DFT results

A (0001) slab of NbGe2 (niobium germanide) in P6_222 (9.1 Å slab) was studied in DFT (r2SCAN), where its density of states within about 0.2 eV of the Fermi energy equals 0.814 states/eV per atom.